Computed values

HfO₂(1̄11) (monoclinic, clean surface), surface Hf atom (bonded to 6 O, and to N of the adsorbate; 0.9 Å below the adsorbate-free surface's top heavy atom) beside reacted SiMe2(NMe2)2 (split into C4H12NSi (on Hf and O) and C2H6N (on Hf)), θ = 0.76 nm⁻² / PBEsol ΔSCF on r²SCAN+rVV10 geometries (remark: its lab check passed, but had no case like this; other products may be lower; less sure for a transition metal in a compound) / Hf 4f7/2 binding energy shift relative to the substrate peak: 0.25 eV